Computed values

double perovskite Ba2LuTaO6 by r²SCAN → volume 15 Å³/atom